DFT results

B2GP-PLYP-D3(BJ)//ωB97X-D3(BJ) run on gas-phase dissociative electron attachment e⁻ + FeMe2 → FeMe⁻ + CH3 (remark: not checked against measurements) finished: minimum energy thermochemically required for the reaction at 0 K = 1.93 eV